| Formula | Case | Theory | Remark | Hf 4f7/2 BE (vs. E_vac of the adsorbate-free surface, one-point calibration to experiment) [eV] |
|---|---|---|---|---|
| hydroxylated (-111) surface of monoclinic HfO2 with 2.3 terminal and 2.3 bridging OH groups per nm² | Hf atom (in C6H17HfN3; bonded to 3 N and C, and to 2 O of the surface) of the adsorbed product of the step O-Hf(NMe2)3* + O → O-Hf(NMe2)2(NMeCH2)* + OH (earlier: Hf(NMe2)4 binds at O-H and loses NMe2 as HNMe2), adsorbate coverage of 0.76 per nm² | HSE06 ΔSCF on r²SCAN+rVV10 geometries | its lab check passed, but had no case like this; its calibration, in a metal, may not carry over; the product may have lower forms; less sure for a transition metal in a compound | 20.56 |